* bare tungsten(110) versus amorphous HfO<sub>2</sub>, OH coverage 6.7 nm⁻², initial uptake of tetrakis(dimethylamido)hafnium after the inhibitor (diethylamino)trimethylsilane (100 Pa; a full layer wherever it stays), precursor partial pressure 10 Pa: transition-state theory on optB88-vdW//r²SCAN+rVV10 (no better than guessing on published processes) (remark: r2SCAN+rVV10 missed its lab check on sticking probabilities; first steps on ideal surfaces, not a film's selectivity; one patch of a glass that a learned potential made; the limits are for a further step that takes 1 s or no time; this approach missed its lab check on selectivity; uptake on W(110) may be too high) lower limit of log_10[R<sub>uptake</sub>(W(110))/R<sub>uptake</sub>(HfO<sub>2</sub>)] at 150 °C -13.4, upper limit of the common logarithm of the uptake rate on W(110) divided by that on HfO<sub>2</sub>, 150 °C -0.5